We ran PBEsol on the band of the O-H stretch of weakly hydrogen-bonded OH bonded to Hf and Si (one mode per cell) at the reacting site after the step O-H* + O-Hf(OH)3* → (O)2Hf(OH)2* + H2O (earlier: HfCl4 binds at O-H and loses Cl as HCl, then H2O replaces the grafted group's Cl with OH, releasing HCl (three times)) on a-SiO2 with 4.1 surface OH sites per nm² (computational cell 1.5 nm² in area) (remark: not checked against measurements; one small patch, and a learned potential made the glass; the product may have lower forms) and found that its infrared intensity I_⊥ (per cell, field perpendicular to the surface plane) is 8.3 km/mol.